* bare Ru(0001), surface Ru atom (bonded to 9 Ru, and to Cl of the adsorbate; level with the adsorbate-free surface's top heavy atom; one of 4 alike) beside the adsorbed product of the step WCl5 → WCl4* + Cl*, coverage 0.99 per nm²: r2SCAN+rVV10 (remark: the product may have lower forms) minimum Ru–Ru bond length 2.56 Å, maximum bond distance r_max(Ru–Ru) 2.76 Å, ruthenium–chlorine bond distance to the adsorbate 2.47 Å